{"compound": "CHC adsorbed on Mo(111)", "system": "1.2 nm² cell", "method": "rev-vdW-DF2", "Φ(θ = 0.8 nm⁻²) [eV]": 4.25, "layer-averaged Bader charge of the adsorbates at a surface density of 0.8 nm⁻² [e]": -1.57, "Φ(θ = 2.5 nm⁻²) [eV]": 4.21, "layer-averaged Bader charge of the adsorbates at a surface density of 2.5 nm⁻² [e]": -1.60, "Φ(θ = 5.0 nm⁻²) [eV]": 4.17, "layer-averaged Bader charge of the adsorbates at a surface density of 5.0 nm⁻² [e]": -1.54}
{"compound": "adsorbate layer of NH2 on NbSi2(10-12) with Si termination", "system": "1.53 nm² cell", "method": "rev-vdW-DF2", "remark": "the surface itself rearranges; at best metastable in rev-vdW-DF2; may be far too high, as forms that rebuild the surface were set aside", "Φ(θ = 14.3 nm⁻²) [eV]": 2.44, "layer-averaged Bader charge of the adsorbates at a surface density of 14.3 nm⁻² [e]": -0.76}
{"compound": "AlMo3", "space_group": "Pm-3n", "system": "freestanding [100]-oriented nanowire, 0.48 nm in diameter,, 6 atoms per repeat, as Al2Mo4", "method": "DFT (r2SCAN)", "remark": "this method missed its lab check on elements' work functions", "electron work function [eV]": 3.91}
{"compound": "CH3C/Al3Sc(111), Al/Sc-terminated surface", "system": "1.16 nm² cell", "method": "rev-vdW-DF2", "remark": "the surface itself rearranges; lies above a mixture of thinner and denser layers in rev-vdW-DF2", "Φ(θ = 7.7 nm⁻²) [eV]": 3.73, "layer-averaged Bader charge of the adsorbates at a surface density of 7.7 nm⁻² [e]": -2.03}
{"compound": "single Zr atom on freestanding graphene with a H-terminated four-atom hole (one C and its three neighbours), one H on each of 6 rim atoms", "system": "where it lands, in a periodic sheet of 74 atoms", "method": "r2SCAN+rVV10", "electron work function at the surface on the atom's side [eV]": 3.93}
{"compound": "Ir (iridium)", "space_group": "Fm-3m", "system": "freestanding (110) thin film (t = 1.09 nm), 8 atomic layers, with 9.5 H atoms/nm² adsorbed in an ordered layer on the top face", "method": "DFT (r2SCAN)", "remark": "this method missed its lab check on elements' work functions", "mean work function φ (upper and lower surfaces) [eV]": 5.23}
{"compound": "an adlayer of OH on Si-terminated ZrSi2(021) (axes c < a < b)", "system": "0.92 nm² cell", "method": "rev-vdW-DF2", "remark": "lies above a mixture of thinner and denser layers in rev-vdW-DF2", "Φ(θ = 6.6 nm⁻²) [eV]": 3.79, "layer-averaged Bader charge of the adsorbates at a surface density of 6.6 nm⁻² [e]": -0.81}
{"compound": "initially bare cubic TaN(100), after adsorbing 15.6 Cl per nm²", "system": "0.77 nm² cell", "method": "r2SCAN+rVV10", "remark": "a rebuilt layer, which a real surface needn't reach; r2SCAN+rVV10's magnetism here may be an artefact; the slab may be too thin; the starting surface has a lower form", "φ [eV]": 5.92, "change in surface work function compared with the surface before modification [eV]": 2.79}